The reaction HfCp(NMe2)3 → C11H22HfN3* + H* (by C-H scission; HfCp(NMe2)3 = (cyclopentadienyl)tris(dimethylamido)hafnium) at a full inhibitor layer of methanethiol (bound by MeSH → CH3S* + ½ H2; 8.1 per nm²), less one molecule per cell, on bare W(110) (1.48 nm² cell) was studied in r²SCAN+rVV10 (remark: an unconfirmed saddle; the reference layer relaxed to a lower form), where its net Bader charge of the reacting W atom at the TS equals 0.26 e, its net Bader charge of the reacting C atom at the TS equals 0.48 e and its net Bader charge of the reacting H atom at the TS equals -0.30 e.